According to r2SCAN with HSE06 band edges, C on O's site in Nb2O2(SO4)3 [Pna21] (site 4a at 0.21 0.47 0.04, in the growth that favours it most) has a midgap formation energy of 4.56 eV.